SnSc2Mg (space group P4/mmm), neutral B_{i} center, 32 atoms per supercell by r2SCAN -> largest displacement magnitude among host-lattice atoms 0.135 Å
MgC5P2H16O9Cl2 (space group P-1), neutral v_{C} center (site 3 of 5), 70 atoms per supercell by r²SCAN+D3(BJ) -> largest displacement magnitude among host-lattice atoms 1.738 Å
Rb2P3 (space group Fmmm), neutral Rb interstitial, 30-atom cell by r2SCAN -> largest displacement magnitude among host-lattice atoms 0.975 Å
Ag2Au9Pd (space group P4/mmm), neutral v_{Au} center (site 3 of 4), 24 atoms per supercell by r2SCAN -> largest displacement magnitude among host-lattice atoms 0.049 Å
Sn2RhLa6 (space group P31m), neutral Rh_{i} center, 27 atoms per supercell by r2SCAN -> largest displacement magnitude among host-lattice atoms 1.376 Å
Y3Mg5 (space group Cmmm), neutral v_{Mg} center (site 1 of 3), 32 atoms per supercell by r2SCAN -> largest displacement magnitude among host-lattice atoms 0.358 Å
Mo3TiSe8 (space group P-6m2), neutral Ti_{i} center, 36 atoms per supercell by r²SCAN+D3(BJ) (remark: doubtful: the cells may differ in a second way, such as a distortion that only some of them made, so their differences needn't come from the stated change) -> largest displacement magnitude among host-lattice atoms 1.462 Å
MoMnGaC (space group P63mc), neutral Mo-on-Ga antisite, 32-atom cell by r2SCAN -> largest displacement magnitude among host-lattice atoms 0.055 Å